Calculated properties

rev-vdW-DF2 with HSE06 band edges predicts that Ba_Si in beta-N4Si3 (μ_i = μ_i(pure element) for every species) (remark: not converged with the cell's size; not checked against measurements) has a ΔH_f (E_F = E_VBM + E_g/2) of 5.34 eV and a favoured charge state with the Fermi energy at the middle of the band gap of -2 e.
ωB97M-V/SMD//B3LYP-D4 gives the reaction of NH2O⁻(aq) with the low-k SiOCH model cluster Si(CH3)3-OSiH3 that cleaves the Si–O bond (microsolvated by 3 extra waters, 1 mol/L etchant, associative route) (remark: this method missed its lab check) a Gibbs free energy of the reactant complex relative to the separated reactants at 25 °C of 31.4 kJ/mol, a Gibbs free energy of the first transition state (Si-O bond formation) relative to the separated reactants at 25 °C of 45.6 kJ/mol, a G(adduct intermediate) − G(separated reactants) at 25 °C of 38.7 kJ/mol, a relative free energy of TS2 at 25 °C (Si-O cleavage, separated reactants taken as zero) of 53.9 kJ/mol and a relative free energy of the product complex (PC) at 25 °C, with the sum of the isolated reactants set to zero of 6.9 kJ/mol.
r2SCAN gives an O-enriched Mo(110)/a-SiO2/Mo(110) stack (+1.8 O/nm²) (interface no. 1) (remark: one small model of the interface) a density per area of Mo–O bonds joining the electrode to the oxide of 13.4 per nm², an average Mo-O bond length across the metal gate/oxide interface of 2.19 angstrom, a density per area of Mo–Si bonds joining the electrode to the oxide of 4.5 per nm² and an average Mo-Si bond length across the metal gate/oxide interface of 2.70 angstrom.
PBE0-D3(BJ)//ωB97X-D3(BJ) predicts that neutral loss of NH2 on electron ionization of gaseous CoCl(NH2) (products: CoCl⁺ + NH2 + 2 e⁻) (remark: not checked against measurements) has a thermodynamic threshold energy at 0 K of 11.97 eV.